Simulation summary

HSE06 hybrid DFT run on Zn2PtLa [R3m] finished: density of states within about 0.2 eV of the Fermi level = 0.542 states/eV per atom, mean Fermi velocity = 4.838 10⁵ m/s
DFT (PBEsol) run on GaPd2Mg [Fm-3m] finished: density of states within about 0.2 eV of the Fermi level = 0.394 states/eV per atom, mean Fermi velocity = 8.621 10⁵ m/s, shear modulus (Hill average) = 31.24 GPa, Young's modulus (Hill average) = 87.22 GPa, elastic constant C11 = 149.3 GPa, elastic constant C12 = 135.0 GPa
DFT (PBEsol) run on InCuAg2 [I4/mmm], keeping the Pd2CuIn lattice finished: density of states within about 0.2 eV of the Fermi level = 0.249 states/eV per atom, mean Fermi velocity = 13.80 10⁵ m/s, Drude plasma energy (mean over directions) = 9.144 eV, Drude plasma energy (in the basal plane) = 8.996 eV, Drude plasma energy (along c) = 9.435 eV, resistivity times mean free path, ρλ (mean over directions) = 8.124 10⁻¹⁶ Ω m²
r2SCAN meta-GGA run on InMo2C [P-6m2] finished: density of states within about 0.2 eV of the Fermi level = 0.544 states/eV per atom, mean Fermi velocity = 3.911 10⁵ m/s, Drude plasma energy (mean over directions) = 4.422 eV, Drude plasma energy (in the basal plane) = 4.867 eV, Drude plasma energy (along c) = 3.362 eV, resistivity times mean free path, ρλ (mean over directions) = 11.28 10⁻¹⁶ Ω m²
BEEF-vdW run on GaRh2Mn [Fm-3m], ε_[001] = -0.75%, uniaxial finished: density of states within about 0.2 eV of the Fermi level = 0.693 states/eV per atom, mean Fermi velocity = 2.336 10⁵ m/s, spin polarisation near the Fermi level = 74.65 %, largest spin moment on one atom = 3.552 μB, energy relative to the unstrained cell = 0.420 meV/atom, uniaxial stress, positive in tension = -1.229 GPa
DFT (PBEsol) run on YV2Ga2 [I4/mmm] finished: density of states within about 0.2 eV of the Fermi level = 0.973 states/eV per atom
MS-PBEl run on Ru3Ta2Ti [P4/mmm] finished: density of states within about 0.2 eV of the Fermi level = 0.896 states/eV per atom
r2SCAN meta-GGA run on HfRhPtPd [Pmmm] finished: density of states within about 0.2 eV of the Fermi level = 0.729 states/eV per atom, mean Fermi velocity = 3.439 10⁵ m/s, Drude plasma energy (mean over directions) = 4.367 eV, resistivity times mean free path, ρλ (mean over directions) = 10.78 10⁻¹⁶ Ω m²
HSE06 hybrid DFT run on Ag2ZrY [Amm2] finished: density of states within about 0.2 eV of the Fermi level = 0.980 states/eV per atom, mean Fermi velocity = 2.330 10⁵ m/s
optB88-vdW run on GaCoMg [I4mm] finished: density of states within about 0.2 eV of the Fermi level = 0.513 states/eV per atom, mean Fermi velocity = 3.899 10⁵ m/s, spin polarisation near the Fermi level = 21.59 %, largest spin moment on one atom = 0.437 μB
HSE06 hybrid DFT run on Sn2Cd2Se3Te [Pm] finished: density of states within about 0.2 eV of the Fermi level = 0.064 states/eV per atom
WC run on Pd5FeRu2 [I4/mmm] (remark: not the ground state) finished: density of states within about 0.2 eV of the Fermi level = 1.305 states/eV per atom, spin polarisation near the Fermi level = -4.61 %, largest spin moment on one atom = 3.246 μB
HSE06 hybrid DFT run on TiBe5 [P6/mmm] finished: density of states within about 0.2 eV of the Fermi level = 0.167 states/eV per atom
HISS run on TiNbGeSi3 [C2] finished: density of states within about 0.2 eV of the Fermi level = 0.179 states/eV per atom
SCAN run on Cd2CaSr [Amm2], keeping the SrCaAg2 lattice finished: density of states within about 0.2 eV of the Fermi level = 0.799 states/eV per atom, mean Fermi velocity = 4.541 10⁵ m/s
r2SCAN meta-GGA run on Ni4Ru3Co [P4/mmm] (remark: doubtful: the cell isn't fully relaxed) finished: density of states within about 0.2 eV of the Fermi level = 1.161 states/eV per atom, spin polarisation near the Fermi level = -18.18 %, shear modulus (Hill average) = 66.43 GPa, Young's modulus (Hill average) = 182.9 GPa, elastic constant C11 = 352.5 GPa, elastic constant C12 = 149.9 GPa